Computed values

compound & space group & case & method & result \\
\hline
Pt$_6$Ni$_5$Si & Cmmm & (010) face, 5.8 Å film & PBEsol+DMFT & maximum long-time d-shell magnetic moment in the paramagnetic phase 0.758 μB; maximum equal-time d-shell moment 1.071 μB; effective mass enhancement 3.017 \\
MnVP$_2$O$_8$F$_2$ & P$\bar{1}$ & neutral native O interstitial, 28-atom cell & PBEsol+DMFT & maximum long-time d-shell magnetic moment in the paramagnetic phase 3.927 μB; maximum equal-time d-shell moment 4.007 μB \\
VPt$_2$S$_4$Te$_2$ & C2/m & ultrathin sheet, 1 layer & PBEsol+DMFT & maximum long-time d-shell magnetic moment in the paramagnetic phase 1.410 μB; maximum equal-time d-shell moment 2.124 μB; effective mass enhancement 2.313 \\
CrPdP & P$\bar{6}$2m & (10$\bar{1}$0) face, 5.5 Å film & PBEsol+DMFT & maximum long-time d-shell magnetic moment in the paramagnetic phase 4.109 μB; maximum equal-time d-shell moment 4.228 μB \\